At the DFT-r2SCAN level, a Zr_i (q = 0) center in Ba3ZrTa2O9 (P4/mmm, tetragonal) (supercell size: 30 atoms) shows a density of states N(E) averaged over approximately EF ± 0.4 eV of 0.249 states/eV per atom.
At the DFT (LDA) level, a F_O center in Sc3ZnO (P6_3/m, hexagonal) (1/6 substitution) shows a density of states N(E) averaged over approximately EF ± 0.4 eV of 0.940 states/eV per atom.
According to MS0, A15 Mo3Al (Pm-3n) has a density of states N(E) averaged over approximately EF ± 0.4 eV of 0.434 states/eV per atom.
According to DFT-HSE06, an Y_i (q = 0) center in La3Y2Sn3 (P6_3/mcm, hexagonal) (supercell size: 32 atoms) has a density of states N(E) averaged over approximately EF ± 0.4 eV of 0.706 states/eV per atom.
According to OFR2, a Pb_In center in Nb3In (Pm-3n, cubic) (1/8 substitution) has a density of states N(E) averaged over approximately EF ± 0.4 eV of 1.280 states/eV per atom.
At the DFT-HSE06 level, an Au_Zr (q = 0) center in MgZrAu6 (C2/m, monoclinic) (supercell size: 32 atoms) shows a density of states N(E) averaged over approximately EF ± 0.4 eV of 0.303 states/eV per atom.
At the N12 level, CaMo6Se8 (R-3, rhombohedral) shows a density of states N(E) averaged over approximately EF ± 0.4 eV of 0.446 states/eV per atom.
At the AM05 level, Zn substituting for Ag in PdAg3 (P63/mmc) (1 in 18) shows a density of states N(E) averaged over approximately EF ± 0.4 eV of 0.263 states/eV per atom.
According to WC, VMn2As (Fm-3m, cubic) has a density of states N(E) averaged over approximately EF ± 0.4 eV of 0.544 states/eV per atom.
According to DFT-r2SCAN, a Si_Ga center (site 1 of 3) in Sr2Cu3Ga4Ge (P-4m2, tetragonal) (dopant: Si, 6.25%) has a density of states N(E) averaged over approximately EF ± 0.4 eV of 0.355 states/eV per atom.
According to DFT-PBEsol, a Sn_Ga center (site 2 of 2) in Ti4AuGa3 (P4/mmm, tetragonal) (1/12 substitution) has a density of states N(E) averaged over approximately EF ± 0.4 eV of 0.780 states/eV per atom.
According to DFT-PBEsol, an Au_Bi (q = 0) center in Mg6AuBi2 (P-62m, hexagonal) (supercell size: 27 atoms) has a density of states N(E) averaged over approximately EF ± 0.4 eV of 0.329 states/eV per atom.